compound & space group & functional & result \\
\hline
triclinic C$_{10}$H$_7$BrClNO & P$\bar{1}$, no. 2 & r2SCAN+rVV10 & nearest neighbours (C–H) 1.08 Å; nearest neighbours (C–N) 1.31 Å; nearest neighbours (C–C) 1.36 Å; nearest neighbours (C–O) 1.36 Å; nearest neighbours (C–Cl) 1.74 Å; nearest neighbours (C–Br) 2.02 Å \\
YRuIr2B & P4/mmm & DFT-r2SCAN & nearest neighbours (Ir–B) 2.08 Å; nearest neighbours (Ru–B) 2.12 Å; nearest neighbours (Y–Ru) 2.94 Å \\
monoclinic Rh$_3$Sn$_2$Sb$_2$ & P2$_1$/c, no. 14 & DFT-r2SCAN & nearest neighbours (Rh–Sb) 2.56 Å; nearest neighbours (Rh–Sn) 2.66 Å \\
monoclinic RbLiMn$_2$Cl$_6$ & C2/c, no. 15 & r2SCAN+U+rVV10 & nearest neighbours (Li–Cl) 2.32 Å; nearest neighbours (Mn–Cl) 2.34 Å; nearest neighbours (Rb–Cl) 3.16 Å \\
cubic Na$_4$Ga$_3$Ge$_3$O$_{12}$Cl & P$\bar{4}$3n, no. 218 & DFT-r2SCAN & nearest neighbours (Ge–O) 1.75 Å; nearest neighbours (Ga–O) 1.83 Å; nearest neighbours (Na–O) 2.29 Å; nearest neighbours (Na–Cl) 2.67 Å \\
triclinic Cs$_2$H$_3$AsSeO$_8$ & P$\bar{1}$, no. 2 & DFT-r2SCAN & nearest neighbours (H–O) 1.00 Å; nearest neighbours (As–O) 1.63 Å; nearest neighbours (Se–O) 1.63 Å; nearest neighbours (Cs–O) 3.03 Å \\
cubic HfCrRuGa & F$\bar{4}$3m, no. 216 & DFT-r2SCAN & nearest neighbours (Cr–Ga) 2.71 Å; nearest neighbours (Hf–Cr) 2.71 Å; nearest neighbours (Ru–Ga) 2.71 Å \\
SrLa2GeN & P4/mmm & r2SCAN+rVV10 & nearest neighbours (La–N) 2.50 Å; nearest neighbours (Sr–N) 2.55 Å; nearest neighbours (Sr–Ge) 3.54 Å \\
trigonal Sc$_3$ZnGa$_2$ & P$\bar{3}$m1, no. 164 & DFT-r2SCAN & nearest neighbours (Sc–Ga) 2.84 Å; nearest neighbours (Sc–Zn) 2.88 Å \\
tetragonal YSc$_2$Mg$_5$ & I4/mmm, no. 139 & DFT-r2SCAN & nearest neighbours (Sc–Mg) 3.07 Å; nearest neighbours (Mg–Mg) 3.18 Å; nearest neighbours (Y–Mg) 3.18 Å \\
orthorhombic La$_5$IrIn$_2$ & Pbam, no. 55 & DFT-r2SCAN & nearest neighbours (La–Ir) 2.75 Å; nearest neighbours (La–In) 3.32 Å \\
monoclinic RbTlMn$_2$Br$_6$ & C2/c, no. 15 & r2SCAN+U+rVV10 & nearest neighbours (Mn–Br) 2.47 Å; nearest neighbours (Tl–Br) 3.19 Å; nearest neighbours (Rb–Br) 3.46 Å \\
orthorhombic Ta$_5$Ru$_6$Cu & Immm, no. 71 & DFT-r2SCAN & nearest neighbours (Ta–Ru) 2.63 Å; nearest neighbours (Ru–Cu) 2.71 Å \\
trigonal BaTaVO$_6$ & P3, no. 143 & DFT-r2SCAN & nearest neighbours (V–O) 1.76 Å; nearest neighbours (Ta–O) 1.89 Å; nearest neighbours (Ba–O) 2.67 Å \\
monoclinic Tl$_3$Tm$_2$ScTe$_6$ & C2/m, no. 12 & r2SCAN+rVV10 & nearest neighbours (Sc–Te) 2.96 Å; nearest neighbours (Tm–Te) 3.03 Å; nearest neighbours (Tl–Te) 3.41 Å \\
rhombohedral Li$_4$CeSm$_3$S$_8$ & R$\bar{3}$m, no. 166 & DFT-r2SCAN & nearest neighbours (Li–S) 2.75 Å; nearest neighbours (Sm–S) 2.80 Å; nearest neighbours (Ce–S) 2.83 Å \\